Calculated properties

* 4H-SiC/SiO2 heterostructure formed on the polar faces, C dangling bond (backed by three Si, a C adatom over a second-layer C) with N in place of the C (charge 0; 0.3 Å into the amorphous SiO2 from the interface at the Si face (0001) of 4H-SiC; nearest its centre are N at 0.0 Å, Si at 1.8 Å and Si at 1.8 Å) in a stack: PBEsol on HSE06 geometries (remark: atoms' shifts narrowly missed their lab check; one small model of the interface; atoms move off their sites) initial-state Si 2p binding-energy shift caused by the defect (one atom 3.8 Å from the defect's centre) -0.21 eV
* SiO2 on Si(110), interstitial H (charge +1; 0.6 Å into the Si from the interface; nearest its centre are H at 0.0 Å, Si at 1.6 Å and Si at 1.6 Å) in a stack: PBEsol on HSE06 geometries (remark: atoms' shifts narrowly missed their lab check; one small model of the interface) initial-state Si 2p binding-energy shift caused by the defect (mean over 2 atoms 4.0 Å from the defect's centre) 0.42 eV, initial-state Si 2p binding-energy shift caused by the defect (one atom 4.1 Å from the defect's centre) 0.34 eV
* HfO2/SiO2 (IL)/Si(001), O vacancy (charge 0; 0.2 Å into the Si from the Si/SiO2 interface at the channel's lower face; nearest its centre are Si at 1.3 Å, Si at 1.3 Å and O at 2.3 Å) in a stack: PBEsol on HSE06 geometries (remark: atoms' shifts narrowly missed their lab check; one small model of the interface) initial-state Si 2p binding-energy shift caused by the defect (one atom 1.3 Å from the defect's centre, the lower in value of 2 sorts there) -0.23 eV, initial-state Si 2p binding-energy shift caused by the defect (one atom 1.3 Å from the defect's centre, the higher in value of 2 sorts there) -0.17 eV, initial-state O 1s binding-energy shift caused by the defect (one atom 2.3 Å from the defect's centre) 0.05 eV, initial-state O 1s binding-energy shift caused by the defect (one atom 2.4 Å from the defect's centre) 0.02 eV, initial-state O 1s binding-energy shift caused by the defect (one atom 2.9 Å from the defect's centre) -0.01 eV, initial-state Si 2p binding-energy shift caused by the defect (one atom 3.0 Å from the defect's centre, the lower in value of 2 sorts there) -0.01 eV
* amorphous SiO2 on amorphous InGaZnO4 (model 2), O vacancy with added 2 F (charge 0; at the interface; nearest its centre are F at 1.0 Å, F at 1.6 Å and Si at 1.8 Å) in a stack: PBEsol on HSE06 geometries (remark: atoms' shifts narrowly missed their lab check; one small model of the interface) initial-state Si 2p binding-energy shift caused by the defect (one atom 1.8 Å from the defect's centre) 0.31 eV, initial-state O 1s binding-energy shift caused by the defect (one atom 2.3 Å from the defect's centre) 0.13 eV, initial-state In 3d binding-energy shift caused by the defect (one atom 2.4 Å from the defect's centre) 0.03 eV, initial-state O 1s binding-energy shift caused by the defect (one atom 2.4 Å from the defect's centre) 0.03 eV, initial-state O 1s binding-energy shift caused by the defect (one atom 2.7 Å from the defect's centre) -0.17 eV, initial-state In 3d binding-energy shift caused by the defect (one atom 2.8 Å from the defect's centre) -0.07 eV
* Si3N4/Si(001), Si vacancy (charge -2; 9.3 Å into the Si from the interface; nearest its centre are Si at 1.2 Å, Si at 2.1 Å and Si at 2.1 Å) in a stack: PBEsol on HSE06 geometries (remark: atoms' shifts narrowly missed their lab check; one small model of the interface) initial-state Si 2p binding-energy shift caused by the defect (one atom 1.2 Å from the defect's centre) 0.41 eV, initial-state Si 2p binding-energy shift caused by the defect (mean over 2 atoms 2.1 Å from the defect's centre) -0.56 eV, initial-state Si 2p binding-energy shift caused by the defect (one atom 2.2 Å from the defect's centre) -0.66 eV, initial-state Si 2p binding-energy shift caused by the defect (mean over 2 atoms 3.5 Å from the defect's centre) -0.51 eV, initial-state Si 2p binding-energy shift caused by the defect (one atom 3.6 Å from the defect's centre, the lower in value of 2 sorts there) -0.72 eV, initial-state Si 2p binding-energy shift caused by the defect (mean over 2 atoms 3.6 Å from the defect's centre, the higher in value of 2 sorts there) -0.31 eV